DFT results

| crystal | space group | system | functional | volumetric strain [%] |
|---|---|---|---|---|
| h-MgO | - | at 12 GPa | GGA-PBEsol | -7.555 |
| Y3GaN4 | P3m1 | at 8 GPa | GGA-PBE | -7.826 |
| BaSc$_{2}$SnO$_{6}$ | R32, #155 | at 16 GPa | GGA-PBEsol | -9.754 |
| K2ClBr | P4/mmm | at 4.5 GPa | GGA-PBE | -17.45 |